r²SCAN, for its lowest face predicts that Fe4Co5 in I4/mmm has a surface energy of 2.69 J/m² and a work function of 4.90 eV.
r²SCAN, for its lowest face predicts that Sc2TeO6 in P321 has a surface energy of 1.31 J/m².